* orthorhombic AgNiSr2Si6 [Amm2, orthorhombic]: r2SCAN meta-GGA mean bond length at the Ni site for 5-fold coordination 2.311 angstrom
* orthorhombic Zn4Au3NiSr2 [Amm2, orthorhombic]: r2SCAN meta-GGA mean bond length at the Ni site for 5-fold coordination 2.431 angstrom